According to B2GP-PLYP-D3(BJ)//ωB97X-D3(BJ), the gas-phase dissociative ionization e⁻ + IrMeF3 → IrMeF2 + F⁺ + 2 e⁻ (remark: not checked against measurements; a ground state's spin is unsure) has an Eth (thermochemical, 0 K) of 20.01 eV.
According to ωB97M-V//ωB97X-D3(BJ), the gas-phase dissociative ionization e⁻ + RuCpEt → RuEt + Cp⁺ + 2 e⁻ (remark: not checked against measurements; a species has a lower, rearranged form) has an Eth (thermochemical, 0 K) of 12.54 eV.
According to r2SCAN-D4//ωB97X-D3(BJ), the gas-phase dissociative electron attachment e⁻ + W(iPr)Cl5 → W(iPr)Cl4⁻ + Cl (remark: not checked against measurements) has an Eth (thermochemical, 0 K) of -0.50 eV.
At the r2SCAN-D4//ωB97X-D3(BJ) level, the gas-phase dissociative electron attachment e⁻ + PdCp → Pd⁻ + Cp (remark: not checked against measurements; a structure keeps a stray imaginary mode) shows an Eth (thermochemical, 0 K) of 1.34 eV.
At the B2GP-PLYP-D3(BJ)//ωB97X-D3(BJ) level, the gas-phase dissociative electron attachment e⁻ + SiCpF → SiF + Cp⁻ (remark: not checked against measurements) shows an Eth (thermochemical, 0 K) of 1.47 eV.
According to ωB97M-V//ωB97X-D3(BJ), the gas-phase ion-pair formation e⁻ + Ni(EtCp)F → Ni(EtCp)⁺ + F⁻ + e⁻ (remark: not checked against measurements; a ground state's spin is unsure) has an Eth (thermochemical, 0 K) of 8.52 eV.
At the CCSD(T)//ωB97X-D3(BJ) level, the gas-phase ion-pair formation e⁻ + GeMe3F → GeMe3⁺ + F⁻ + e⁻ (remark: not checked against measurements) shows an Eth (thermochemical, 0 K) of 8.81 eV.
At the B2GP-PLYP-D3(BJ)//ωB97X-D3(BJ) level, the gas-phase dissociative ionization e⁻ + ZnEt2(PMe3) → ZnEt(PMe3) + C2H5⁺ + 2 e⁻ (remark: not checked against measurements) shows an Eth (thermochemical, 0 K) of 10.89 eV.
At the PBE0-D3(BJ)//ωB97X-D3(BJ) level, dissociative attachment of a free electron to an isolated SnS molecule producing Sn and S⁻ (remark: not checked against measurements; an atom's spin-orbit lowering may be too small) shows an Eth (thermochemical, 0 K) of 2.74 eV.
According to PBE0-D3(BJ)//ωB97X-D3(BJ), the reaction VO(NH₂)(g) + e⁻ → V(NH₂)⁺(g) + O⁻(g) + e⁻ (remark: not checked against measurements) has an Eth (thermochemical, 0 K) of 11.23 eV.
According to ωB97M-V//ωB97X-D3(BJ), the gas-phase dissociative ionization e⁻ + Ni(EtCp)2 → Ni(EtCp)⁺ + EtCp + 2 e⁻ (remark: not checked against measurements; a ground state's spin is unsure) has an Eth (thermochemical, 0 K) of 10.13 eV.
At the ωB97M-V//ωB97X-D3(BJ) level, the gas-phase dissociative ionization e⁻ + Ir(MeCp)(CO)2 → Ir(MeCp)(CO) + CO⁺ + 2 e⁻ (remark: not checked against measurements; a ground state's spin is unsure) shows an Eth (thermochemical, 0 K) of 17.01 eV.
According to CCSD(T)//ωB97X-D3(BJ), the gas-phase ion-pair formation e⁻ + ZnH(SMe) → Zn(SMe)⁺ + H⁻ + e⁻ (remark: not checked against measurements) has an Eth (thermochemical, 0 K) of 10.38 eV.
According to ωB97M-V//ωB97X-D3(BJ), the dissociation of an isolated ScCl₂(NCO) molecule into ScCl(NCO) and Cl⁻ upon capture of a free electron (remark: not checked against measurements; unsure, as CCSD(T) disagrees) has an Eth (thermochemical, 0 K) of 1.61 eV.
At the CCSD(T)//ωB97X-D3(BJ) level, the reaction MoO₂FCl(g) + e⁻ → MoOFCl⁺(g) + O⁻(g) + e⁻ (remark: not checked against measurements; some of this molecule's thresholds have a large triples correction) shows an Eth (thermochemical, 0 K) of 14.26 eV.
At the ωB97M-V//ωB97X-D3(BJ) level, the dissociation of an isolated SOBr molecule into SO and Br⁻ upon capture of a free electron (remark: not checked against measurements) shows an Eth (thermochemical, 0 K) of -1.50 eV.
At the B2GP-PLYP-D3(BJ)//ωB97X-D3(BJ) level, the gas-phase dissociative electron attachment e⁻ + GaCl2(Me-amd) → GaCl2 + Me-amd⁻ (Me-amd: N,N'-dimethylacetamidinato) (remark: not checked against measurements) shows an Eth (thermochemical, 0 K) of 2.57 eV.
At the PBE0-D3(BJ)//ωB97X-D3(BJ) level, the gas-phase ion-pair formation e⁻ + Sb(OMe) → Sb⁻ + OCH3⁺ (rearranged) + e⁻ (remark: not checked against measurements) shows an Eth (thermochemical, 0 K) of 8.69 eV.
According to ωB97M-V//ωB97X-D3(BJ), the gas-phase dissociative electron attachment e⁻ + SiCl3(OMe) → SiCl3 + OCH3⁻ (remark: not checked against measurements) has an Eth (thermochemical, 0 K) of 3.57 eV.
At the PBE0-D3(BJ)//ωB97X-D3(BJ) level, the dissociation of an isolated AuCl(CO) molecule into Au(CO) and Cl⁻ upon capture of a free electron (remark: not checked against measurements) shows an Eth (thermochemical, 0 K) of 1.09 eV.
At the CCSD(T)//ωB97X-D3(BJ) level, the gas-phase electron–GeF(NH₂)₃ collision process yielding the Ge(NH₂)₃⁺ fragment ion, a neutral F atom and 2 free electrons (remark: not checked against measurements) shows an Eth (thermochemical, 0 K) of 11.73 eV.
At the CCSD(T)//ωB97X-D3(BJ) level, the gas-phase dissociative ionization e⁻ + SiH3(vinyl) → SiH3 + C2H3⁺ + 2 e⁻ (remark: not checked against measurements) shows an Eth (thermochemical, 0 K) of 12.69 eV.
According to ωB97M-V//ωB97X-D3(BJ), the process e⁻ + GeF(OH)₂ → GeF(OH)⁻ + OH (DEA, gas phase) (remark: not checked against measurements) has an Eth (thermochemical, 0 K) of 1.53 eV.
At the CCSD(T)//ωB97X-D3(BJ) level, the gas-phase dissociative electron attachment e⁻ + PtMe → Pt⁻ + CH3 (remark: not checked against measurements) shows an Eth (thermochemical, 0 K) of 0.85 eV.